Computed values

formula & system & functional & remark & κL (300 K, boundary MFP 20 nm) [W m⁻¹ K⁻¹] & κL (300 K, boundary MFP 100 nm) [W m⁻¹ K⁻¹] & κL (300 K, boundary MFP 1000 nm) [W m⁻¹ K⁻¹] \\
\hline
4H-carborundum & iron interstitial (Fe_i), 4H, charge q = 0, 2S = 2, n_def = 1 × 10²⁰ cm⁻³, isotropic average & PBEsol (partly with r2SCAN force constants) + T-matrix and Boltzmann transport & the same calculation in r2SCAN missed its lab check; leaves out scattering by the defect's spin or reorientation; from a small supercell, whose images affect the defect strongly; rough, as its distortion may be an artifact of one k-point & 21.9 & 41.8 & 69.7 \\